Simulation summary

With HSE06, we obtain for tetragonal Ca4P2Te(110) (I-42d, #122) (a half-occupied layer of Te termination above Ca, from the bulk band edges) an electron affinity of 1.94 eV.
With r2SCAN with HSE06 band edges, we obtain for a silicon vacancy defect in orthorhombic ZnSiN2 (remark: further charges may be stable) a unpaired electrons (charge +4) of 0.00, a unpaired electrons (charge +3) of 1, a unpaired electrons (charge +2) of 0.00, a unpaired electrons (charge +1) of 1, a unpaired electrons (charge 0) of 0.00 and a unpaired electrons (charge -3) of 1.
With r2SCAN, we obtain for the dilute limit of Rh doping in cubic Ti7NbN8 (Fm-3m, #225) (remark: it replaces Nb) a heat of solution at saturation of 2.67 eV and a change of volume of -1.0 Å³ per solute atom.
With r2SCAN, we obtain for tetragonal Zr3Sb(101) (I-4, #82) (ZrSb termination above Zr and, on the other side, Sb termination above Zr) a mean surface energy of 1.60 J/m² and a mean tensile surface stress averaged over directions of 2.1 N/m.
With r2SCAN, we obtain for orthorhombic Co13Ga3(111) (Amm2, #38) (Co6Ga2 termination above Co7Ga) a work function of 4.78 eV.
With DD-RSH-CAM, we obtain for substitutional silicon on the gallium site in tetragonal Zn2GaPN4 (I-4, #82) a transition level above valence band (+1/0) of 4.42 eV and a transition level below conduction band (+1/0) of 0.04 eV.
Calculations on Nb on Mo's site in Mg3MoN4 (Pmn21) with DD-RSH-CAM (remark: further charges may be stable) yield a transition level above valence band (+3/0) of 1.01 eV, a transition level below conduction band (+3/0) of 4.10 eV, a transition level above valence band (0/-1) of 1.16 eV and a transition level below conduction band (0/-1) of 3.95 eV.
With r2SCAN with HSE06 band edges, we obtain for hydrogen in an interstitial position in orthorhombic Rb2Pt(CN)4 (Imma, #74) a unpaired electrons (charge +1) of 0.00, a unpaired electrons (charge 0) of 1 and a unpaired electrons (charge -1) of 0.00.
Calculations on a substitutionally disordered alloy of Cr0.5Ta0.5B2 (P6/mmm, #191) with r2SCAN yield a mean nearest neighbour distances (Cr–B) of 2.37 Å and a mean nearest neighbour distances (Ta–B) of 2.40 Å.
With r2SCAN, we obtain for triclinic SrRuF6(01-1) (P-1, #2) (F termination above F, F and SrRu) an outer atoms move out from slab middle (F) of -0.05 Å.
Calculations on substitutional aluminum on the magnesium site in rhombohedral Bi2MgSe4 (R-3m, #166) with HSE06 yield a transition level above valence band (+1/0) of 1.20 eV and a transition level below conduction band (+1/0) of 0.00 eV.
With r2SCAN, we obtain for a neutral oxygen vacancy defect in orthorhombic AlTaO4 (Pbcn, #60) (site 8d at 0.23 0.19 0.08, O-rich) a unrelaxed formation energy of 7.08 eV and a change of net moment of 0.0 μB.
With r2SCAN, we obtain for triclinic BaFe2IrO6(O2) (P-1, #2) a nearest neighbours (O–O) of 1.44 Å, a nearest neighbours (Fe–O) of 1.82 Å, a nearest neighbours (Ir–O) of 1.90 Å and a nearest neighbours (Ba–O) of 2.61 Å.
Calculations on the (010) surface of Sc5O7 (C2/m) (ending in Sc5O7 over Sc5O7) with r2SCAN yield a work function of 3.24 eV.
With r2SCAN with HSE06 band edges, we obtain for antisite cadmium on the uranium sublattice in rhombohedral Na4CdU3N8 (R-3m, #166) (in equilibrium with the phases into which the crystal would decompose) (remark: further charges may be stable) a formation energy with Fermi level in mid gap of 3.41 eV.
Calculations on substitutional magnesium on the hafnium site paired with substitutional sulfur on the oxygen site in monoclinic HfO2 with HSE06 yield a binding energy (positive if they attract) (Fermi level at mid-gap) of 0.94 eV, a binding energy (positive if they attract) (Fermi level at the conduction band's bottom) of 0.82 eV and a binding energy (positive if they attract) (between neutral defects) of 3.49 eV.
With r2SCAN, we obtain for monoclinic CaP4O11(010) (P21/c, #14) (O termination above O, O, O, P and P) an outer atoms move out from slab middle (O) of -1.86 Å.
With HSE06, we obtain for substitutional fluorine on the oxygen site in triclinic In2O(PO4) (P-1, #2) (site 2i at 0.26 0.99 0.04) a transition level above valence band (+1/0) of 3.29 eV and a transition level below conduction band (+1/0) of 0.06 eV.
Calculations on substitutional calcium on the zirconium site paired with substitutional tantalum on the zirconium site in baddeleyite (ZrO2) with PBE0 yield a transition level above valence band (-1/-2) of 5.34 eV.
With HSE06, we obtain for substitutional antimony on the silicon site paired with oxygen in an interstitial position in zinc-blende Si0.5Ge0.5 (F-43m, #216) (an ordered alloy) a binding energy (positive if they attract) (Fermi level at the valence band's top) of -0.06 eV, a binding energy (positive if they attract) (Fermi level at mid-gap) of -0.06 eV, a binding energy (positive if they attract) (Fermi level at the conduction band's bottom) of 0.09 eV and a binding energy (positive if they attract) (between neutral defects) of -0.06 eV.
With r2SCAN with HSE06 band edges, we obtain for Ca vacancy in Ca4Nb2O9 (P21/c) (site 4e at 0.41 0.05 0.16) (remark: By its imaginary polar vibration the perfect crystal would distort at 0 K, and these numbers are for the undistorted form) a transition level above valence band (+4/+3) of 0.48 eV, a transition level below conduction band (+4/+3) of 4.12 eV, a transition level above valence band (+3/+2) of 0.79 eV, a transition level below conduction band (+3/+2) of 3.82 eV, a transition level above valence band (+2/-1) of 1.39 eV and a transition level below conduction band (+2/-1) of 3.22 eV.
Calculations on antisite cadmium on the yttrium sublattice in orthorhombic CsYCdSe3 (Cmcm, #63) with r2SCAN+rVV10 with HSE06 band edges yield a unpaired electrons (charge +1) of 0.00, a unpaired electrons (charge 0) of 1 and a unpaired electrons (charge -1) of 0.00.
Calculations on hexagonal AcCl3(11-20) (P63/m, #176) (Cl termination above Cl, from the bulk band edges) with HSE06 yield an ionization energy of 8.71 eV.
Calculations on a nitrogen interstitial in zinc-blende AlN with r2SCAN with HSE06 band edges (remark: further charges may be stable) yield a transition level below conduction band (0/-1) of 1.37 eV.
Calculations on interstitial Se in SrCa2Se3 (P-3m1) with HSE06 yield a transition level above valence band (+2/+1) of 0.11 eV, a transition level below conduction band (+2/+1) of 2.85 eV, a transition level above valence band (+1/0) of 0.28 eV and a transition level below conduction band (+1/0) of 2.68 eV.
Calculations on triclinic KC6O3NH2Cl2(010) (P-1, #2) (O termination above H, from the bulk band edges) with r2SCAN+rVV10 yield an ionization energy of 5.50 eV.
Calculations on substitutional lithium on the magnesium site in orthorhombic ordered Mg0.5Zn0.5Se (Pmn21, #31) (in the growth that favours it most) with r2SCAN+rVV10 with HSE06 band edges (remark: further charges may be stable) yield a formation energy with Fermi level at valence band top (charge 0) of 1.04 eV and a formation energy with Fermi level at valence band top (charge -1) of 1.57 eV.
With r2SCAN, we obtain for Sc2HfAl (P4/mmm) a site moments (Sc) of 0.33 μB, a site moments (Hf) of 0.49 μB and a site moments (Al) of -0.04 μB.
With r2SCAN, we obtain for a self-trapped electron polaron in grossite (CaAl4O7) (remark: no self-trapped carrier was found) a trapping energy of 0.00 eV.
Calculations on migration of the iron interstitial in rutile GeO2 (q=+3, unpaired electrons: 1) with r2SCAN (remark: By the program's test, r2SCAN's top is a crossing of two electronic states, and not a smooth saddle; If the spin changes on the way, to 3 unpaired electrons, the barrier in r2SCAN in the smaller cell could be as low as 1.03 eV; If the spin changes on the way, to 5 unpaired electrons, the barrier in r2SCAN could be as low as 0.42 eV; In HSE06 the form with 5 unpaired electrons is 0.19 eV lower, and its own barrier is 0.32 eV) yield a migration barrier (along [0 0 1]) of 1.58 eV.
Calculations on a neutral scandium vacancy defect in orthorhombic GdScO3 (Pnma, #62) (Sc-rich) with r2SCAN yield a formation energy of 14.06 eV.
Calculations on substitutional samarium on the indium site in cubic ordered In1.5Ga0.5O3 (Ia-3, #206) (in the growth that favours it most) with r2SCAN with HSE06 band edges yield a formation energy with Fermi level in mid gap of 1.33 eV.